First-principles data

Crystal & Symmetry & System & Method & Remark & Result \\
\hline
MoMnRuIr$_5$ & #38 & - & r2SCAN & - & magnetic moment 0.0 μB/atom \\
CuCoCr$_2$Te$_6$ & #156 & - & r2SCAN+rVV10 & - & density 6.71 g/cm³; energy above competing phases 30 meV/atom; cohesive energy 3.47 eV/atom; states at Fermi level 0.36 per eV per atom \\
Mo8O21 & R-3m & - & r2SCAN+U & - & volume 17 Å³/atom \\
CaIr$_2$O$_5$ & #58 & compare: mixture & PBEsol & - & volume in PBEsol 11.29 Å³ per atom; formation energy in PBEsol -1.408 eV per atom; largest moment on an atom in PBEsol 0.00 μB \\
BaNi$_6$Cr$_6$GeO$_{18}$ & #148 & - & HSE06 & - & largest atomic moment 2.42 μB; magnetisation 0.00 T; lead of parallel spins over the best other order -26 meV per magnetic atom \\
Ti$_6$Nb$_3$Mn$_{12}$AlSn$_2$ & #164 & - & r2SCAN & - & bulk modulus 74 GPa \\
Ag$_3$GaSiO$_5$ & #15 & - & r2SCAN & - & volume 14 Å³/atom \\
AcSbS$_3$ & #14 & - & r2SCAN+rVV10 & - & volume 25 Å³/atom \\
HgBe$_4$Se$_5$ & #33 & - & r2SCAN+rVV10 & - & volume 19 Å³/atom \\
SmCr$_2$Si$_2$ & #139 & double counting: fixed, bands: r2scan, kelvin: 600 & r2SCAN+DMFT at 600 K with a fixed double counting & 4f levels left out & magnetic ions' share of the states at the poorer edge of the gap by DMFT, taken as 0 if there is no gap or a wide band sets it 0.00 % \\
ZnScO$_2$ & #143 & - & r2SCAN & - & magnetic moment 0.0 μB/atom \\
Cu3ZnO4 & P-4m2 & - & r2SCAN & - & largest atomic moment 0.61 μB; magnetisation 0.00 T; lead of parallel spins over the best other order -39 meV per magnetic atom \\